MnCoGe in Pnma was studied in DFT (r2SCAN), where its abs((N_↑ − N_↓)/(N_↑ + N_↓)) at E$_{F}$ equals 84 %. Within DFT (r2SCAN), trigonal Zr$_{6}$CN$_{2}$ in P$\bar{3}$1m (remark: the magnetic order is undecided) is found to have an abs((N_↑ − N_↓)/(N_↑ + N_↓)) at E$_{F}$ of 7 %.